First-principles data

| formula | space group | case | functional | electron affinity [eV] |
|---|---|---|---|---|
| CdPbAsP (010) surface | Cc | 4.3 Å thick | r²SCAN | 4.34 |
| YTaN$_2$O (010) surface | Pmc2$_1$ | 6.1 Å thick | AM05 | 3.52 |